Relaxed structures from a DFT study of B on Ge's site next to interstitial F in Ge (Fd-3m); at the measured lattice

They can include metastable forms, forms that only their symmetry keeps from distorting, and reference structures, such as a clean host or a free molecule. Many lattices were held, and may come from another functional. Learned potentials proposed many of the starting structures, and made any amorphous part.

A supercell with the defect (1 B, 1 F and 63 Ge atoms), relaxed in r2SCAN:
65
Lattice="-11.3141 0.0001 0 -0.0001 11.3155 0 0 0 -11.3156" pbc="T T T"
Ge -7.776 9.197 -10.65
Ge -10.631 0.72 -10.629
Ge -4.94 0.718 -10.626
Ge -7.771 3.529 -10.616
Ge -2.097 3.561 -10.562
Ge -4.938 6.341 -10.629
Ge -10.603 6.369 -10.61
Ge -2.129 9.201 -10.616
Ge -6.392 7.734 -9.251
Ge -9.238 10.581 -9.251
Ge -6.328 2.138 -9.2
Ge -9.206 4.926 -9.204
Ge -0.733 7.767 -9.204
Ge -3.52 10.645 -9.2
Ge -0.723 2.109 -9.149
Ge -3.548 4.935 -9.149
Ge -7.852 0.743 -7.875
Ge -4.915 9.121 -7.875
Ge -10.603 3.525 -7.752
Ge -7.794 6.336 -7.795
Ge -2.133 6.369 -7.752
Ge -10.636 9.179 -7.795
Ge -2.178 0.732 -7.695
Ge -4.925 3.48 -7.694
Ge -6.71 10.262 -6.729
Ge -6.363 4.948 -6.374
Ge -9.283 7.69 -6.393
Ge -0.71 10.61 -6.374
Ge -9.171 2.122 -6.331
Ge -0.745 4.913 -6.349
Ge -3.536 7.801 -6.331
Ge -3.641 2.016 -6.138
F -5.689 11.283 -5.366
Ge -7.893 9.08 -4.963
Ge -10.615 0.707 -4.95
Ge -7.687 3.489 -4.925
Ge -2.145 3.513 -4.92
Ge -10.659 6.313 -4.934
Ge -4.951 6.357 -4.95
Ge -2.169 9.285 -4.925
B -4.756 0.901 -4.688
Ge -6.129 2.098 -3.581
Ge -9.156 4.93 -3.552
Ge -6.34 7.805 -3.555
Ge -0.729 7.816 -3.552
Ge -9.168 10.633 -3.555
Ge -3.559 10.844 -3.581
Ge -0.679 2.148 -3.516
Ge -3.51 4.979 -3.516
Ge -7.693 0.746 -2.187
Ge -4.911 9.28 -2.187
Ge -2.088 0.746 -2.085
Ge -10.576 3.554 -2.11
Ge -4.912 3.57 -2.085
Ge -7.767 6.381 -2.146
Ge -2.104 6.396 -2.11
Ge -10.591 9.206 -2.146
Ge -9.158 2.106 -0.735
Ge -3.496 2.162 -0.671
Ge -6.371 4.959 -0.719
Ge -0.698 4.96 -0.702
Ge -9.196 7.777 -0.731
Ge -3.552 7.814 -0.735
Ge -6.351 10.622 -0.733
Ge -0.699 10.602 -0.719

A supercell with the defect (1 B, 1 F and 63 Ge atoms), relaxed in HSE06:
65
Lattice="-11.3141 0.0001 0 -0.0001 11.3155 0 0 0 -11.3156" pbc="T T T"
Ge -10.632 0.722 -10.63
Ge -4.944 0.714 -10.625
Ge -7.771 3.53 -10.609
Ge -2.101 3.557 -10.563
Ge -4.936 6.34 -10.63
Ge -10.606 6.367 -10.609
Ge -7.776 9.196 -10.649
Ge -2.128 9.202 -10.609
Ge -6.39 7.733 -9.254
Ge -9.239 10.583 -9.254
Ge -6.327 2.135 -9.197
Ge -9.201 4.933 -9.201
Ge -0.725 7.771 -9.201
Ge -3.523 10.646 -9.197
Ge -0.722 2.111 -9.15
Ge -3.546 4.936 -9.15
Ge -7.857 0.743 -7.874
Ge -4.915 9.116 -7.874
Ge -10.602 3.528 -7.755
Ge -7.789 6.342 -7.79
Ge -2.13 6.37 -7.755
Ge -10.631 9.183 -7.79
Ge -2.179 0.734 -7.694
Ge -4.923 3.479 -7.694
Ge -6.717 10.256 -6.726
Ge -6.362 4.948 -6.373
Ge -0.742 4.916 -6.354
Ge -9.278 7.695 -6.389
Ge -0.711 10.611 -6.373
Ge -9.175 2.124 -6.332
Ge -3.534 7.797 -6.332
Ge -3.637 2.021 -6.136
F -5.677 11.296 -5.4
Ge -10.616 0.706 -4.949
Ge -7.691 3.488 -4.925
Ge -2.141 3.517 -4.922
Ge -10.659 6.313 -4.936
Ge -4.952 6.357 -4.949
Ge -7.894 9.079 -4.949
Ge -2.17 9.282 -4.925
B -4.759 0.898 -4.702
Ge -6.127 2.094 -3.591
Ge -9.156 4.931 -3.551
Ge -0.727 7.816 -3.551
Ge -3.564 10.846 -3.591
Ge -0.68 2.147 -3.518
Ge -3.511 4.978 -3.518
Ge -6.339 7.8 -3.547
Ge -9.172 10.634 -3.547
Ge -7.694 0.75 -2.186
Ge -4.908 9.279 -2.186
Ge -2.093 0.744 -2.09
Ge -10.578 3.552 -2.111
Ge -4.913 3.565 -2.09
Ge -7.769 6.377 -2.139
Ge -2.106 6.395 -2.111
Ge -10.596 9.204 -2.139
Ge -9.157 2.111 -0.733
Ge -3.499 2.158 -0.673
Ge -6.369 4.953 -0.718
Ge -0.701 4.958 -0.703
Ge -9.197 7.776 -0.728
Ge -3.547 7.816 -0.733
Ge -6.353 10.62 -0.735
Ge -0.705 10.604 -0.718

A supercell with the defect (1 B, 1 F and 63 Ge atoms), relaxed in PBEsol:
65
Lattice="-11.3141 0.0001 0 -0.0001 11.3155 0 0 0 -11.3156" pbc="T T T"
Ge -7.772 9.201 -10.656
Ge -10.629 0.724 -10.627
Ge -4.944 0.714 -10.632
Ge -7.774 3.53 -10.614
Ge -2.095 3.563 -10.556
Ge -4.934 6.343 -10.627
Ge -10.606 6.367 -10.611
Ge -2.128 9.199 -10.614
Ge -6.389 7.742 -9.255
Ge -9.231 10.584 -9.255
Ge -6.324 2.139 -9.206
Ge -9.202 4.933 -9.203
Ge -0.726 7.77 -9.203
Ge -3.519 10.649 -9.205
Ge -0.72 2.111 -9.145
Ge -3.546 4.938 -9.145
Ge -7.848 0.751 -7.874
Ge -4.906 9.124 -7.874
Ge -10.599 3.529 -7.751
Ge -7.789 6.345 -7.796
Ge -2.128 6.373 -7.751
Ge -10.628 9.184 -7.796
Ge -2.184 0.735 -7.694
Ge -4.923 3.474 -7.694
Ge -6.729 10.244 -6.745
Ge -6.362 4.949 -6.38
Ge -0.753 4.905 -6.351
Ge -9.287 7.686 -6.394
Ge -0.709 10.611 -6.38
Ge -9.172 2.125 -6.327
Ge -3.533 7.8 -6.327
Ge -3.662 1.996 -6.129
F -5.716 11.257 -5.304
Ge -10.617 0.703 -4.952
Ge -4.954 6.355 -4.952
Ge -7.9 9.072 -4.958
Ge -7.685 3.49 -4.925
Ge -2.157 3.501 -4.926
Ge -10.667 6.305 -4.937
Ge -2.168 9.288 -4.925
B -4.774 0.884 -4.685
Ge -6.117 2.108 -3.586
Ge -9.155 4.932 -3.554
Ge -6.338 7.804 -3.553
Ge -0.726 7.818 -3.554
Ge -9.169 10.635 -3.553
Ge -3.55 10.855 -3.586
Ge -0.68 2.147 -3.523
Ge -3.51 4.978 -3.523
Ge -7.691 0.758 -2.195
Ge -4.899 9.282 -2.195
Ge -2.082 0.75 -2.079
Ge -10.578 3.555 -2.115
Ge -4.908 3.576 -2.079
Ge -7.768 6.382 -2.144
Ge -2.103 6.395 -2.115
Ge -10.59 9.205 -2.144
Ge -9.158 2.11 -0.738
Ge -3.493 2.164 -0.667
Ge -6.373 4.962 -0.715
Ge -0.701 4.957 -0.706
Ge -9.196 7.777 -0.729
Ge -3.548 7.815 -0.738
Ge -6.351 10.622 -0.747
Ge -0.697 10.6 -0.715

A supercell with the defect (1 B, 1 F and 63 Ge atoms), relaxed in RPBE:
65
Lattice="-11.3141 0.0001 0 -0.0001 11.3155 0 0 0 -11.3156" pbc="T T T"
Ge -7.77 9.203 -10.656
Ge -10.632 0.724 -10.629
Ge -4.944 0.713 -10.637
Ge -7.774 3.529 -10.613
Ge -4.934 6.34 -10.629
Ge -10.605 6.367 -10.612
Ge -2.129 9.198 -10.613
Ge -2.092 3.566 -10.55
Ge -6.385 7.742 -9.256
Ge -9.231 10.588 -9.256
Ge -6.32 2.139 -9.207
Ge -9.202 4.933 -9.203
Ge -0.725 7.77 -9.204
Ge -3.518 10.653 -9.207
Ge -0.717 2.11 -9.141
Ge -3.548 4.941 -9.141
Ge -7.849 0.758 -7.876
Ge -4.9 9.124 -7.876
Ge -7.789 6.348 -7.797
Ge -10.625 9.184 -7.797
Ge -2.185 0.737 -7.693
Ge -10.595 3.529 -7.749
Ge -4.921 3.473 -7.693
Ge -2.129 6.377 -7.749
Ge -6.74 10.233 -6.759
Ge -6.364 4.948 -6.382
Ge -0.759 4.899 -6.354
Ge -9.294 7.678 -6.392
Ge -0.71 10.608 -6.382
Ge -9.17 2.125 -6.321
Ge -3.533 7.802 -6.321
Ge -3.669 1.989 -6.131
F -5.728 11.245 -5.296
Ge -10.619 0.702 -4.953
Ge -4.956 6.354 -4.953
Ge -7.906 9.067 -4.957
Ge -7.681 3.49 -4.921
Ge -2.162 3.496 -4.929
Ge -10.675 6.298 -4.934
Ge -2.168 9.291 -4.921
B -4.772 0.885 -4.68
Ge -6.113 2.11 -3.584
Ge -9.152 4.934 -3.554
Ge -6.334 7.807 -3.554
Ge -0.724 7.82 -3.554
Ge -9.166 10.639 -3.553
Ge -3.548 10.86 -3.584
Ge -0.678 2.149 -3.524
Ge -3.509 4.98 -3.524
Ge -7.689 0.763 -2.198
Ge -4.895 9.284 -2.198
Ge -2.078 0.753 -2.076
Ge -10.575 3.556 -2.115
Ge -4.904 3.58 -2.076
Ge -7.766 6.386 -2.145
Ge -2.102 6.397 -2.115
Ge -10.586 9.207 -2.145
Ge -6.352 10.621 -0.751
Ge -9.158 2.108 -0.738
Ge -3.49 2.168 -0.662
Ge -6.376 4.961 -0.716
Ge -0.701 4.957 -0.707
Ge -9.195 7.777 -0.728
Ge -3.55 7.814 -0.738
Ge -0.697 10.597 -0.716
